At the PBEsol+DMFT level, SrCaIrRh3 [R3m, #160] ((11-20) in-plane biaxial strain of +3%, no out-of-plane cell relaxation) shows a calculated band gap of 0.00 eV.

According to MS0, Ca2Au3P [R-3m, #166] (in the Ca2Rh3P lattice) has a calculated band gap of 0.00 eV.

According to HISS, Re2SiGe [P21, #4] has a calculated band gap of 0.00 eV.

At the DFT-PBEsol level, Ag3Ga2FeSeS5 [P1, #1] shows a calculated band gap of 0.00 eV.